First-principles data

the gas-phase oxidative addition Ir(EtCp)(CO) + H2O → IrH(EtCp)(OH)(CO) by ωB97X-D3(BJ) -> Hirshfeld charge on the Ir in the product 0.19 e